First-principles data

Within MACE-MPA-0 (machine-learned potential), Sc$_{2}$GeSiO$_{7}$ (No. 8) is found to have a modulus of rigidity (Hill average) of 59.82 GPa, an E$_{Hill}$ of 158.2 GPa, a ν (Hill average) of 0.322, a longitudinal wave speed c$_{L}$ in a polycrystal of 7.850 km s⁻¹, a polycrystalline transverse sound velocity of 4.021 km s⁻¹ and a θ$_{D}$ from the mean sound velocity of 580.2 K.
Within PBEsol, a sheet of HfSnSe4 is found to have a lattice parameter along the a axis of 3.711 Å, a b-axis length of 6.640 Å, an average nearest-neighbour interatomic distance of 2.675 Å and a separation of the outermost nuclei along the surface normal of 3.178 Å.
Mo$_{4}$AlC$_{3}$ (No. 194) ([11$\bar{2}$0] axis strained uniaxially by +1.5%) was studied in PBEsol, where its electronic density of states near the Fermi level (within about 0.4 eV) equals 0.649 states/eV per atom, its strain energy equals 1.820 meV/atom and its uniaxial stress (tension positive) equals 3.717 GPa.
Within PBEsol, GaAl$_{3}$N$_{4}$ (No. 6) (ordered, space group Pm, 42% unlike pairs) is found to have a relative energy taking the Pm atomic ordering with 38% unlike-species pairs as zero of 0.410 meV/atom.
Within PBE, V$_{3}$PbC (No. 221) is found to have a heat of formation of 0.02 eV/atom.
Within PBEsol, Be$_{3}$Al (No. 187) is found to have a lowest optical-branch frequency at the BZ center (negative for an imaginary mode) of 131.6 cm⁻¹.
Sr$_{2}$NiB$_{6}$O$_{12}$ (No. 148) was studied in r2SCAN, where its net spin moment equals 0.10 μB/atom.
Ba2FeVO6 (Pmm2) (-1.6% uniaxial strain along [100]) was studied in MACE-MPA-0 (machine-learned potential) (remark: doubtful: it relaxed to a cell whose proportions differ from the given one's by over 8%), where its volume equals 13.6 A^3/atom.
Within PBEsol, Ta3SnSe6 (P63/mcm) (on the lattice of Ta3SnS6) is found to have an electronic density of states near the Fermi level (within about 0.4 eV) of 0.303 states/eV per atom.
Within PBEsol, TiPt$_{7}$Si$_{8}$ (No. 6) is found to have a heat of formation of -0.72 eV/atom.
CuPt (No. 123) (+1.5% shear, axes [100] and [001]) was studied in r2SCAN, where its electronic density of states near the Fermi level (within about 0.2 eV) equals 0.823 states/eV per atom, its strain energy equals 0.859 meV/atom and its tangential stress equals 1.382 GPa.
Na$_{2}$FBr (No. 166) (in the Na$_{2}$FCl lattice) was studied in HSE06@PBE, where its calculated E$_{g}$ equals 4.33 eV.
Within PBE, Be$_{3}$MnAu$_{3}$Cd (No. 146) is found to have a calculated E$_{g}$ of 0.00 eV.
Within PBEsol, L12 LaSn3 (Pm-3m) (remark: doubtful: the k-mesh, or the interpolation on it, may be too coarse) is found to have an electronic density of states near the Fermi level (within about 0.2 eV) of 0.623 states/eV per atom and a Fermi-surface average of v$_{F}$ of 5.906 10⁵ m/s.
Within LDA, beta-TiPt is found to have an electronic density of states near the Fermi level (within about 0.2 eV) of 1.432 states/eV per atom and a Fermi-surface average of v$_{F}$ of 3.913 10⁵ m/s.
Within PBE, WMoO$_{6}$ (No. 99) (remark: doubtful: it includes the strain energy of another functional's geometry) is found to have a relative energy taking the P4/nmm atomic ordering with 100% unlike-species pairs as zero of -2.109 meV/atom.
Ti$_{3}$GeO$_{8}$ (No. 8) ((100) in-plane biaxial strain of +3%) was studied in revPBE (remark: doubtful), where its directional harmonic mean hole mass ⟨1/m$_{h}$*⟩⁻¹ equals 2.026 m_e.
Within PBEsol, TiMnGa$_{2}$ (No. 65) is found to have a lattice parameter along the a axis of 5.359 Å, a b-axis length of 10.81 Å, a length of lattice vector c of 3.876 Å, a density of 7.162 g/cm3, an average nearest-neighbour interatomic distance of 2.637 Å and a distance from gallium to the closest atom in its first coordination shell of 2.615 Å.
Cs$_{2}$PbSnCl$_{6}$ (No. 83) was studied in PBE0@PBE, where its calculated minimum direct band gap equals 2.767 eV.
Within rev-vdW-DF2, Sn$_{2}$SSe (No. 38) (in the Pb$_{2}$SSe lattice) is found to have an average nearest-neighbour interatomic distance of 2.659 Å and a mean Sn-site bond distance (CN = 5) of 2.969 Å.
Al$_{4}$P$_{3}$N (No. 215) was studied in GFN1-xTB (tight binding), where its incompressibility equals 74 GPa.
27R-SiC (No. 160) ([11$\bar{2}$0] axis strained uniaxially by -1.6%) was studied in PBEsol, where its calculated minimum direct band gap equals 3.010 eV. As measured, unstrained SiC (3C, F-43m) has a smallest direct gap of 6.0 eV (298 K).
A15 Ti$_{3}$Ir was studied in PBEsol, where its electronic density of states near the Fermi level (within about 0.2 eV) equals 1.349 states/eV per atom.
Pb2ZrTiO6 (P4/mmm) was studied in PBE (remark: doubtful), where its directional harmonic mean hole mass ⟨1/m$_{h}$*⟩⁻¹ equals 0.459 m_e.